DFT results

The (100) facet of triclinic Mg4O12Pb3Ti [P1, triclinic] was studied in band alignment in G0W0 (on r2SCAN's bands), where its IP (G0W0) equals 8.53 eV and its depth of the G0W0 conduction band minimum below the vacuum level at the most stable surface equals 5.56 eV.

SiC: 4H-SiC with 2 N added and 3 C removed, in charge state +2, structure d0c55e was studied in our DFT code (PBEsol), where its energy change from the start equals 0.30 eV.

Within r2SCAN, NaClO3 [P213] is found to have an EST(h⁺) of 1.08 eV and a hole polaron level depth (ε_pol − E_VBM) of 2.63 eV.

cubic BNbRh3 [Pm-3m, cubic] was studied in r2SCAN, where its ρ equals 10.12 g/cc, its formation energy with respect to competing phases equals 267 meV atom⁻¹, its energy of cohesion equals 6.09 eV/atom and its Fermi-level density of states equals 0.79 per eV per atom.

Within r2SCAN+rVV10, trigonal As2CaZn2 [P-3m1, trigonal] is found to have a magnetization M of 0.00 Bohr magnetons per atom.

Within VASP (PBEsol with hybrid band edges), Ga-doped Ge (10^20.3 cm⁻³) grown at 900 °C is found to have a common logarithm of the solubility per cubic centimeter of 20.67 and a solute supersaturation Δμ of -0.282 eV.

Pd3Hf (AuCu3 prototype, hafnium richness 0.84) was studied in our DFT code (PBE, five facets), where its percentage of {100} facets equals 10.3 %, its proportion of the predominant facets equals 77.5 %, its spread in work function equals 339 meV and its average surface stress σs equals 1.74 N/m.

Rh6AsP2 [I4/mmm] was studied in r2SCAN, where its V/N equals 14.4 Å³/atom.

The (001) facet of tetragonal CaCs2I4 [I4/mmm, tetragonal] was studied in r2SCAN+rVV10, where its valence band maximum below the vacuum level equals 5.84 eV.

Si: the Si(001) surface with 3 N and 2 H added, structure cfb167 was studied in our DFT code (PBEsol), where its energy change from the start equals -0.94 eV.

Within r2SCAN, Ni2TiAl [Fm-3m] is found to have an average energy of a set of vacancies of 1.48 eV.

Within r2SCAN+rVV10, monoclinic Ba3O9Ti2Zr [Cm, monoclinic] is found to have a ρ of 6.18 g/cc, a formation energy with respect to competing phases of 3 meV atom⁻¹ and an energy of cohesion of 6.75 eV/atom.

The (0001) surface of Rh2Cu [P-3m1] was studied in PET-MAD, on a structure that it relaxed and DFT didn't, where its adsorption energy of atomic carbon with the structure optimized and evaluated by a machine-learning potential equals 3.64 eV, its MLIP adsorption energy of CH3 (MLIP-relaxed structure) equals 0.49 eV and its MLP-predicted Ead of C minus that of CH3 on the MLP-relaxed structure equals 3.15 eV.

ScCoNi [P3m1] was studied in r2SCAN, where its V/N equals 13.6 Å³/atom.

The (201) facet of monoclinic CdCl2 [C2/m, monoclinic] (against: Si) was studied in r2SCAN+rVV10, where its E_vac − E_VBM (slab's XC functional) equals 8.79 eV and its E_vac − E_CBM with the slab's XC functional equals 5.14 eV.

Within r2SCAN+rVV10, Eu2AsSe [P4/mmm] is found to have a ΔEf of -1.89 eV/atom.